We ran binary-encounter-Bethe (BEB) theory on Hartree-Fock orbitals with an ωB97M-V threshold on gaseous GaMe2(CH2SiMe3) (name: dimethyl(trimethylsilylmethyl)gallium) (remark: this method missed its lab check) and found that its peak total electron-impact ionization cross section is 23.5 Å².